r2SCAN+rVV10//rev-vdW-DF2 predicts that CH3C(O)2CC(C)O* dissociation into CH3C(O)O* and CC(C)O* on Mo(110) (remark: not checked against measurements) has a ΔEr (each adsorbed species calculated separately) of -0.13 eV.

HSE06-D3(BJ)//r2SCAN+rVV10 gives the reaction Zn* + F* + SiI4(g) → ZnI* + SiFI3(g) at a top Zn atom (originally bonded to 5 F) on ZnF2(110) (1.65 nm² cell) (remark: not checked against measurements) a ligand-uptake reaction energy of -0.99 eV.